PtSeTe, neutral selenium on the platinum site (site 3 of 3) in a sheet, 36-atom simulation cell by DFT-PBE (remark: doubtful) -> vacuum work function 5.0 eV
In2BiSbTe6, neutral indium on the tellurium site (next to 2 Bi and 1 In) in a sheet, pure-element reservoirs, 20-atom supercell by PET-OMat-S+D3(BJ) (machine-learned potential) -> defect formation energy 1.0 eV
orthorhombic cobalt nickel boride (CoNiB2) (Amm2, #38), (010) slab, 8.6-Å-thick slab by DFT-PBEsol -> specific surface energy 3.1 J/m²
β-Si3N4 (P63/m, #176), bismuth substituting for silicon, site fraction 1/12 by PBE+D3 (remark: doubtful: it includes the strain energy of another functional's geometry) -> energy of substitution 8.0 eV